Computed values

When ordered Ta0.5Nb0.5W (space group P2/m) (-1% uniaxial strain along [100]) is calculated with vdW-DF-cx, the calculated energy band gap is 0.00 eV. We ran DFT-r2SCAN on AuIn3 (space group C2/m) (-2.25% biaxial strain in the (001) plane) and found that its calculated energy band gap is 0.00 eV. When ordered Ge0.5Si2.5N4 (space group Pm) (+1% biaxial strain in the (001) plane) is calculated with HSE06@PBE, the calculated energy band gap is 5.42 eV. We ran GW (G₀W₀@PBE) on rutile (titanium(IV) oxide) and found that its calculated energy band gap is 3.00 eV. Experiment gives TiO2 (P42/mnm) a band gap of 3.0 eV (rutile). When HfSiC2 (space group P6_3mc) (+0.8% biaxial strain in the (0001) plane) is calculated with DFT-r2SCAN, the calculated energy band gap is 1.44 eV. When Ca3AsPO8 (space group R3m) (+3% uniaxial strain along [11-20], other dimensions held) is calculated with DFT-PBE, the calculated energy band gap is 4.14 eV. When dolomite-type BaB2SnO6 is calculated with HSEsol, the calculated energy band gap is 5.59 eV. We ran rev-vdW-DF2 on Ge6SnSe7 (space group I4/mmm) and found that its calculated energy band gap is 0.00 eV. When ordered In0.75Ga0.25Se0.75S0.25 (space group P3m1) (+1% biaxial strain in the (0001) plane) is calculated with DFT-HSE06, the calculated energy band gap is 1.04 eV. When Mg14AlSb (space group P-6m2) (-2.4% biaxial strain in the (10-10) plane) is calculated with DFT-PBE, the calculated energy band gap is 0.00 eV. We ran DFT-PBEsol on Rh3Co7 (space group P3m1) (-2% biaxial strain in the (0001) plane) and found that its calculated energy band gap is 0.00 eV. When CaHg2Sb2 (space group I4/mmm) (at 2 GPa) is calculated with DFT-r2SCAN, the calculated energy band gap is 0.00 eV. When NaInSnO4 (space group Pmc2_1) is calculated with HSEsol, the calculated energy band gap is 3.17 eV. When K2Na2OBr2 (space group I4/mmm) is calculated with DFT (LDA), the calculated energy band gap is 0.96 eV. We ran HSE06@PBE on h-magnesium monoxide (-1.6% biaxial strain in the (11-20) plane) and found that its calculated energy band gap is 4.97 eV. Experiment gives unstrained MgO (magnesia, Fm-3m) a band gap of 7.8 eV. When Al2AsPO8 (space group I-4) (-1.2% biaxial strain in the (001) plane) is calculated with HSE06@PBE, the calculated energy band gap is 6.71 eV.